First-principles data

- Au2(SeO3)2(SeO4) [No. 36]: r²SCAN computed Kane energy at the minimum direct band gap 0.00 eV
- BiCuP2Te6 [R-3], gap: HSE06, wavelength: 589, thickness: 500: r2SCAN+rVV10 computed Kane energy at the minimum direct band gap 0.00 eV
- Y2VO5 [C2/c]: r2SCAN+U computed Kane energy at the minimum direct band gap 0.00 eV, computed energy of the absorption threshold above the fundamental gap 1.06 eV, birefringence (λ = 589 nm) 0.115, optical constant n at 589 nm 2.16
- Ca2HgZnS4 [I-42m]: r2SCAN+rVV10 computed Kane energy at the minimum direct band gap 5.55 eV